{"compound": "Sb19Ge14Te67 glass", "method": "r2SCAN with HSE06's shift", "remark": "a learned potential made the glass", "refractive index at 1550 nm": 4.829}
{"compound": "Si19Ge10Te57S14 glass", "method": "r2SCAN with HSE06's shift", "remark": "a learned potential made the glass", "refractive index at 1550 nm": 3.259}
{"compound": "amorphous As44Ge6Te37S13", "method": "r2SCAN with HSE06's shift", "remark": "a learned potential made the glass", "refractive index at 1550 nm": 3.910}
{"compound": "Ge21Te50Se29 glass", "method": "r2SCAN with HSE06's shift", "remark": "a learned potential made the glass", "refractive index at 1550 nm": 3.777}
{"compound": "As20Ag18S62 glass", "method": "r2SCAN with HSE06's shift", "remark": "a learned potential made the glass", "refractive index at 1550 nm": 2.724}
{"compound": "Ge43Sb7S50 glass", "method": "r2SCAN with HSE06's shift", "remark": "a learned potential made the glass", "refractive index at 1550 nm": 3.211}
{"compound": "amorphous Ge35Sb20Te27S18", "method": "r2SCAN with HSE06's shift", "remark": "a learned potential made the glass", "refractive index at 1550 nm": 4.618}
{"compound": "Ge23Ag10Te37S30 glass", "method": "r2SCAN with HSE06's shift", "remark": "a learned potential made the glass", "refractive index at 1550 nm": 3.691}
{"compound": "As10Se50Te40 glass", "method": "r2SCAN with HSE06's shift", "remark": "a learned potential made the glass", "refractive index at 1550 nm": 3.811}
{"compound": "Ge15Si15Te57Se13 glass", "method": "r2SCAN with HSE06's shift", "remark": "a learned potential made the glass", "refractive index at 1550 nm": 3.280}
{"compound": "amorphous As5Se45S40Te10", "method": "r2SCAN with HSE06's shift", "remark": "a learned potential made the glass", "refractive index at 1550 nm": 2.670}
{"compound": "Sb45Ge16Se21S18 glass", "method": "r2SCAN with HSE06's shift", "remark": "a learned potential made the glass", "refractive index at 1550 nm": 4.440}
{"compound": "amorphous Ge46S49Te5", "method": "r2SCAN with HSE06's shift", "remark": "a learned potential made the glass", "refractive index at 1550 nm": 2.939}
{"compound": "amorphous Ge18Se82", "method": "r2SCAN with HSE06's shift", "remark": "a learned potential made the glass", "refractive index at 1550 nm": 2.509}
{"compound": "Sb19Te47S34 glass", "method": "r2SCAN with HSE06's shift", "remark": "a learned potential made the glass", "refractive index at 1550 nm": 4.017}
{"compound": "As31S43Se26 glass", "method": "r2SCAN with HSE06's shift", "remark": "a learned potential made the glass", "refractive index at 1550 nm": 2.549}
{"compound": "amorphous Ge49S27Se24", "method": "r2SCAN with HSE06's shift", "remark": "a learned potential made the glass", "refractive index at 1550 nm": 3.101}
{"compound": "amorphous Sb50Ge20S30", "method": "r2SCAN with HSE06's shift", "remark": "a learned potential made the glass", "refractive index at 1550 nm": 4.634}
{"compound": "Ge50P11Si8S31 glass", "method": "r2SCAN with HSE06's shift", "remark": "a learned potential made the glass", "refractive index at 1550 nm": 3.802}
{"compound": "In20Si14Se66 glass", "method": "r2SCAN with HSE06's shift", "remark": "a learned potential made the glass", "refractive index at 1550 nm": 2.478}
{"compound": "Ge8Se50Te42 glass", "method": "r2SCAN with HSE06's shift", "remark": "a learned potential made the glass", "refractive index at 1550 nm": 3.695}
{"compound": "Ge18Te50S32 glass", "method": "r2SCAN with HSE06's shift", "remark": "a learned potential made the glass", "refractive index at 1550 nm": 3.428}
{"compound": "Ge11Si6Se44Te39 glass", "method": "r2SCAN with HSE06's shift", "remark": "a learned potential made the glass", "refractive index at 1550 nm": 3.137}
{"compound": "Sb35Ge8Se57 glass", "method": "r2SCAN with HSE06's shift", "remark": "a learned potential made the glass", "refractive index at 1550 nm": 3.347}
{"compound": "As11Se89 glass", "method": "r2SCAN with HSE06's shift", "remark": "a learned potential made the glass", "refractive index at 1550 nm": 2.704}
{"compound": "Ge25Te40Se35 glass", "method": "r2SCAN with HSE06's shift", "remark": "a learned potential made the glass", "refractive index at 1550 nm": 3.321}
{"compound": "amorphous Sb6Te54Se40", "method": "r2SCAN with HSE06's shift", "remark": "a learned potential made the glass", "refractive index at 1550 nm": 4.386}
{"compound": "Si30Te50S20 glass", "method": "r2SCAN with HSE06's shift", "remark": "a learned potential made the glass", "refractive index at 1550 nm": 2.659}
{"compound": "amorphous Sb52Si16Te32", "method": "r2SCAN with HSE06's shift", "remark": "a learned potential made the glass", "refractive index at 1550 nm": 5.106}
{"compound": "amorphous Ge36S50Se14", "method": "r2SCAN with HSE06's shift", "remark": "a learned potential made the glass", "refractive index at 1550 nm": 2.279}